Simulation summary

native-oxide model for ruthenium consisting of a disordered RuO2 layer on Ru(0001) with 3.8 OH per square nanometre, reaction HfCp(OMe)3 → Hf(OMe)3* + C5H5* (HfCp(OMe)3 = (cyclopentadienyl)trimethoxohafnium), 1.57 nm² cell
functional: rev-vdW-DF2//r2SCAN+rVV10
remark: r2SCAN+rVV10 missed its lab check on barriers; a lower path may exist; its electronic state is in doubt; one patch of a glass that a learned potential made
ΔETS (vs. separated reactants): -0.43 eV

clean Ru(0001), reaction Ru(EtCp)2 → C14H17Ru* + H* (by C-H scission; Ru(EtCp)2 = bis(ethylcyclopentadienyl)ruthenium) at a full inhibitor layer of 1-hexene (bound by BuCHCH2 → C6H11* + ½ H2; 4.4 per nm²), 1.57 nm² cell
functional: r2SCAN+rVV10
Bader charge of the reacting C atom at the transition state: -0.18 e
Bader charge of the reacting H atom at the transition state: -0.04 e